According to DFT-r2SCAN, TaCu3 in Fm-3m, #225 has a softest optical mode frequency at q = 0 (negative if unstable) of 159.3 cm⁻¹.
At the PET-OMat-S (machine-learned potential) level, KLiTlSb in R3m, #160 shows a softest optical mode frequency at q = 0 (negative if unstable) of 68.57 cm⁻¹.
According to SevenNet-0 (machine-learned potential), In2Ga2AsSb3 in Pmm2 (-1% biaxial strain in the (100) plane) has a softest optical mode frequency at q = 0 (negative if unstable) of 39.73 cm⁻¹.
At the DFT-PBEsol level, AgPbAlTe3 in Cm, #8 shows a softest optical mode frequency at q = 0 (negative if unstable) of 27.90 cm⁻¹.
According to DFT-PBEsol, GeSn4C in Cm, #8 (external pressure of 4.5 GPa) has a softest optical mode frequency at q = 0 (negative if unstable) of 14.18 cm⁻¹.
According to SevenNet-l3i5 (machine-learned potential), Ti4SiC2Sb in P-6m2, #187 has a softest optical mode frequency at q = 0 (negative if unstable) of 79.18 cm⁻¹.
At the DFT-HSE06 level, triiron silicide in Fm-3m, #225 (-3.6% [110] uniaxial strain, lateral dimensions fixed) (remark: doubtful) shows a softest optical mode frequency at q = 0 (negative if unstable) of 189.4 cm⁻¹.
According to DFT-HSE06, Y2AlInO6 in Cm, #8 (biaxially strained by -3% in the (100) plane) has a softest optical mode frequency at q = 0 (negative if unstable) of 90.40 cm⁻¹.